| Compound | System | Functional | Average Bader charge per Ba atom [e] | Average Bader charge per Hf atom [e] | Average Bader charge per Zr atom [e] | Average Bader charge per O atom [e] |
|---|---|---|---|---|---|---|
| polar orthorhombic (Pca21) Hf0.75Zr0.25O2 with Ba on 6.25% of the cation sites and compensating vacancies on 3.12% of the O sites | stress-free, one quasi-random Hf23Zr7Ba2O62 cell | r2SCAN+rVV10 | 1.53 | 2.72 | 2.67 | -1.36 |